DFT results

According to r2SCAN+rVV10 shifted to the HSE06 gap, monoclinic C$_{11}$H$_{14}$N$_2$O$_4$S (space group P2$_1$, #4) has a refractive index n (λ → ∞) of 1.72, an optical permittivity ε$_{opt}$ of 2.96, an index of refraction n for 589 nm light of 1.77, a Δn (long-wavelength limit) of 0.174, a birefringence Δn at 589 nm of 0.221 and an Abbe number of 21. According to r2SCAN+rVV10 shifted to the HSE06 gap, monoclinic Rb$_2$PbCl$_4$F$_2$ (space group C2/m, #12) has a refractive index n (λ → ∞) of 1.75, an optical permittivity ε$_{opt}$ of 3.06, an index of refraction n for 589 nm light of 1.80, a Δn (long-wavelength limit) of 0.158, a birefringence Δn at 589 nm of 0.198 and an Abbe number of 19. According to r2SCAN+U shifted to the HSE06 gap, monoclinic Y$_2$NiTiO$_6$ (space group P2$_1$/c, #14) has a refractive index n (λ → ∞) of 2.13, an optical permittivity ε$_{opt}$ of 4.53, an index of refraction n for 589 nm light of 2.18, a Δn (long-wavelength limit) of 0.046, a birefringence Δn at 589 nm of 0.051 and an Abbe number of 29. At the r2SCAN shifted to the HSE06 gap level, trigonal KBiMgF$_6$ (space group P-31c, #163) shows a refractive index n (λ → ∞) of 1.51, an optical permittivity ε$_{opt}$ of 2.27, an index of refraction n for 589 nm light of 1.52, a Δn (long-wavelength limit) of 0.041, a birefringence Δn at 589 nm of 0.041 and an Abbe number of 44. At the r2SCAN+rVV10 shifted to the HSE06 gap level, tetragonal Ba$_4$SnP$_4$ (space group P4$_2$/nmc, #137) shows a refractive index n (λ → ∞) of 2.82, an optical permittivity ε$_{opt}$ of 7.95, an index of refraction n for 589 nm light of 3.21, a Δn (long-wavelength limit) of 0.025, a birefringence Δn at 589 nm of 0.005 and a lowest photon energy with direct absorption coefficient α$_{dir}$ ≥ 1 μm⁻¹ of 1.43 eV. At the r2SCAN shifted to the HSE06 gap level, BaGe2O2N2 (space group Pbcn) shows a refractive index n (λ → ∞) of 1.95, an optical permittivity ε$_{opt}$ of 3.82, an index of refraction n for 589 nm light of 1.99, a Δn (long-wavelength limit) of 0.029, a birefringence Δn at 589 nm of 0.031 and an Abbe number of 39. At the r2SCAN shifted to the HSE06 gap level, triclinic Na$_2$Cu$_5$Si$_4$O$_{14}$ (space group P-1, #2) shows a refractive index n (λ → ∞) of 1.73, an optical permittivity ε$_{opt}$ of 2.99, an index of refraction n for 589 nm light of 1.76, a Δn (long-wavelength limit) of 0.141, a birefringence Δn at 589 nm of 0.165 and an Abbe number of 27. According to r2SCAN+U+rVV10 shifted to the HSE06 gap, CdCl2-type CoCl$_2$ has a refractive index n (λ → ∞) of 1.88, an optical permittivity ε$_{opt}$ of 3.54, an index of refraction n for 589 nm light of 1.92, a Δn (long-wavelength limit) of 0.065, a birefringence Δn at 589 nm of 0.071 and an Abbe number of 35. Experimentally, it has a refractive index of 1.51 (at 630 nm). According to r2SCAN+rVV10 shifted to the HSE06 gap, CsNaAg2Cl4 (space group I222) has a refractive index n (λ → ∞) of 1.76, an optical permittivity ε$_{opt}$ of 3.09, an index of refraction n for 589 nm light of 1.79, a Δn (long-wavelength limit) of 0.057, a birefringence Δn at 589 nm of 0.058 and an Abbe number of 28. According to r2SCAN+U shifted to the HSE06 gap, triclinic Ac$_2$NiNpO$_8$ (space group P-1, #2) has a refractive index n (λ → ∞) of 2.22, an optical permittivity ε$_{opt}$ of 4.92, an index of refraction n for 589 nm light of 2.34, a Δn (long-wavelength limit) of 0.296, a birefringence Δn at 589 nm of 0.339 and a lowest photon energy with direct absorption coefficient α$_{dir}$ ≥ 1 μm⁻¹ of 2.61 eV. At the r2SCAN+rVV10 shifted to the HSE06 gap level, rubidium potassium thallium iodide (RbK2TlI4) (space group P2/m) shows a refractive index n (λ → ∞) of 1.86, an optical permittivity ε$_{opt}$ of 3.48, an index of refraction n for 589 nm light of 1.93, a Δn (long-wavelength limit) of 0.010, a birefringence Δn at 589 nm of 0.012 and an Abbe number of 19. At the r2SCAN+rVV10 shifted to the HSE06 gap level, C28H28N2O8 (space group P-1) shows a refractive index n (λ → ∞) of 1.73, an optical permittivity ε$_{opt}$ of 3.01, an index of refraction n for 589 nm light of 1.79, a Δn (long-wavelength limit) of 0.350, a birefringence Δn at 589 nm of 0.416 and an Abbe number of 18.